With hybrid DFT (HSE06), we obtain for As incorporated on the O sublattice (As_O) in monoclinic zirconia [P21/c] (O site surrounded by 3 Zr atoms averaging 2.09 Å away, m_tot(q = +6) = 1 μB, m_tot(q = +5) = 0 μB, q = +5 not in its ground-state configuration) (remark: it has rearranged away from the named sites; one charge is never the lowest (negative U); an unsure charge correction; the host also self-traps holes; such energies were too low in their lab check) a vertical photoionization energy for hole emission from charge state +6 of 2.62 eV. Calculations on an interstitial H atom (H_i) in bixbyite yttrium oxide (M_tot = 0 μ_B at q = +1, M_tot = 1 μ_B at q = 0) with DFT (r2SCAN) (remark: one charge is never the lowest (negative U); such energies were too low in their lab check) yield an E_opt (vertical), electron photoionization to the conduction band from charge 0 of 1.66 eV.